DFT results

Task: estimate the GGA-PBE result for aluminium oxychloride (space group Pmmn, No. 59).
Answer: crystal density 2.52 g/cm³, energy relative to competing phases 7 meV atom⁻¹ and E$_{coh}$ 5.02 eV per atom
When it is measured, the density is 2.6 g/cm³ (powder, X-ray density, X-ray diffraction).

Task: estimate the r²SCAN+D4 result for Hg$_3$O$_2$I (space group C2/m, No. 12).
Answer: crystal density 9.05 g/cm³ and energy relative to competing phases 45 meV atom⁻¹